Calculated properties

Q: What does HSE06 on r²SCAN geometries give for InGaZnO4 (R3m) with Re on 11.1% of the In sites (1.4×10²¹ cm⁻³) (crystal with Ga and Zn in separate layers, periodic array of neutral dopants, at the undoped r2SCAN lattice, no spin-orbit coupling) (remark: not checked against measurements)?
A: The rigid-band Fermi level above the CBM of the pristine host at the same electron density is 1.329 eV and the density of states at the Fermi energy for a rigid-band model of the pristine host with equal electron density is 2e+21 per eV per cm³.

Task: estimate the binary-encounter-Bethe (BEB) theory on G0W0 levels//ωB97X-D3(BJ) result for gaseous C6H5F (name: fluorobenzene) (remark: not checked against measurements).
Answer: electron-impact total ionization cross section (TICS) at 70 eV 14.2 Å², electron-impact total ionization cross section (TICS) at 100 eV 14.0 Å², electron-impact total ionization cross section (TICS) at 200 eV 11.4 Å², electron-impact total ionization cross section (TICS) at 500 eV 6.83 Å² and electron-impact total ionization cross section (TICS) at 1000 eV 4.18 Å²

Q: What does HSE06 ΔSCF on r²SCAN+rVV10 geometries give for a surface Hf atom (bonded to 6 O and H; 1.4 Å below the adsorbate-free surface's top heavy atom; one of 3 alike) beside intact adsorbed Si2H6 on pristine (-111) facet of m-HfO2 (coverage 0.76 per nm²) (remark: its lab check passed, but had no case like this; at best metastable, as a reacted form is lower; less sure for a transition metal in a compound)?
A: The Hf 4f7/2 chemical shift referenced to the substrate's own Hf 4f7/2 line is 0.02 eV.

Q: What does rev-vdW-DF2 give for a PtSSe/SnS2 van der Waals bilayer in AbC BcA stacking, upper PtSSe layer with S facing SnS2, Se facing vacuum and Pt in between (sites lettered from the bottom, anions in capitals, strained to a common lattice) (remark: not checked against measurements; sensitive to the choice of valence shells)?
A: The total energy relative to the AbC AbC-stacked bilayer is 12.20 meV per unit cell and the distance from the top atomic plane of the lower layer to the bottom atomic plane of the upper layer is 2.867 Å.

Task: estimate the PBEsol ΔSCF on r²SCAN+rVV10 geometries result for a B atom (in B2H6; bonded to 3 H, and to N of the surface) of reacted B2H6 (rearranged) on bare GaN(10-10) (coverage 1.01 per nm²) (remark: its lab check passed, but had no case like this; other products may be lower).
Answer: BE(B 1s) relative to E_vac of the surface prior to adsorption (single-line experimental calibration) 194.74 eV

Task: estimate the RPBE on r²SCAN geometries result for Sb on W's site in amorphous W39Si23N38 (mean over sites) (remark: not checked against measurements; a learned potential made the glass; some hops differ from the host atom's; sites were chosen for an easy hop of the host's atom).
Answer: binding energy of the solute–V_W pair at neighbouring sites (positive = bound) 0.59 eV and ΔQ relative to W self-diffusion (ΔE_m − E_b, vacancy mechanism, E_b > 0 for attraction) -0.93 eV

Q: What does r²SCAN give for F on the O site adjacent to an interstitial H atom in bixbyite O3Y2 (charge 0, C1 symmetry)?
A: The shortest H–Y bond length at the defect (80-site supercell, single k-point) is 2.181 Å, the average F–Y bond length (2 bonds of the defect F, 80-site supercell, single k-point) is 2.369 Å and the net spin magnetic moment is 0 Bohr magnetons.

Task: estimate the LC-ωPBE-D3(BJ)/SMD//B3LYP-D4 result for the oxidation of the Ge-Ge bond in the Ge(OH)3-GeH3 cluster (a model for germanium) by H2O2 in the presence of NH3 in aqueous medium (3 further explicit waters, etchant at 1 mol/L, its parts already together, multistep oxidation) (remark: this method missed its lab check; the change with temperature is unreliable; ωB97M-V's barriers for Ge and SiGe are far above those from measured etch rates).
Answer: log10 of the Eyring rate constant per bond (s⁻¹) at 80 °C and 1 M preassociated etchant -8.3